Computed values

triclinic BaCr₂(P₂O₇)₂ [P1̄]
functional: r²SCAN+U
ω_max: 1287 cm^-1
highest LO phonon frequency at Γ: 1283 cm^-1
average phonon frequency ⟨ω⟩: 514 cm^-1
Debye temp. (from avg. phonon frequency): 987 K
largest gap in the phonon spectrum: 136 cm^-1
E_ZPE: 95.6 meV per atom